Calculations on In on Ga's site next to a vacancy of N in wurtzite GaN (P63mc) (charge 0, spin 1/2, about Cs symmetry, nucleus: Ga with 3 N at 1.95 Å, with the most spin) with DFT-HSE06 yield a quadrupole coupling eQVzz/h of ⁶⁹Ga of 24.6 MHz, a field-gradient asymmetry η of 0.54, a net spin on the atom (in its Voronoi cell) of 0.243 electrons, a net s spin on the atom (in its PAW sphere) of 0.064 electrons, a net p spin on the atom (in its PAW sphere) of 0.088 electrons and a net d spin on the atom (in its PAW sphere) of 0.006 electrons. With r2SCAN on HSE06 geometries, we obtain for the beryllium–silicon complex ($\mathrm{Be_{Ga}}$–$\mathrm{Si_{Ga}}$) in beta-gallium oxide (charge +1, spin 1/2, on the Ga site with 4 O at a mean 1.84 Å and the Ga site with 4 O at a mean 1.84 Å, about Cs symmetry, nucleus: Ga with 4 O at 1.83 to 1.87 Å, 3.37 Å from the atom with the most spin, mean of 2 alike) a quadrupole coupling eQVzz/h of ⁶⁹Ga of 21.9 MHz and a net spin on the atom (in its Voronoi cell) of 0.000 electrons. With DFT-HSE06, we obtain for the gallium–lithium complex ($\mathrm{Ga_{Zn}}$–$\mathrm{Li_{Zn}}$) in monoclinic IGZO (P2/m) (Ga and Zn ordered in rows, charge +1, spin 1/2, about C1 symmetry, nucleus: Ga with 4 O at 1.83 to 1.88 Å, 2.65 Å from the atom with the most spin) a quadrupole coupling eQVzz/h of ⁶⁹Ga of -8.84 MHz, a field-gradient asymmetry η of 0.84, a net spin on the atom (in its Voronoi cell) of -0.004 electrons, a net s spin on the atom (in its PAW sphere) of -0.002 electrons, a net p spin on the atom (in its PAW sphere) of -0.004 electrons and a net d spin on the atom (in its PAW sphere) of 0.001 electrons.